Formula & Space group & Case & Functional & Remark & Surface energy [J/m²] \\
\hline
pyrite-type AuSb2 & - & (001) face, t_film = 6.7 Å & r2SCAN+rVV10 & doubtful: it includes the strain energy of another functional's geometry & 0.62 \\
CuAl7 & No. 47 & (110) face, t_film = 9.1 Å & DFT (PBEsol) & - & 0.97 \\